| Formula | Case | Method | Remark | Zinc 2p3/2 core-electron binding energy shift (ΔCEBE) from the same level in the substrate [eV] |
|---|---|---|---|---|
| hydroxylated (0001) surface of wurtzite ZnO with 5.6 bridging OH groups per nm² | surface Zn atom (bonded to 4 O; 1.3 Å below the adsorbate-free surface's top heavy atom; one of 2 alike) beside intact adsorbed NH3, adsorbed at an areal density of 0.92/nm² | HSE06 ΔSCF on r²SCAN+rVV10 geometries | the slab has an unscreened polarization field; the slab's own field lowers the top's lines by roughly 0.2 eV against the substrate's; a bond of the surface opens | 0.47 |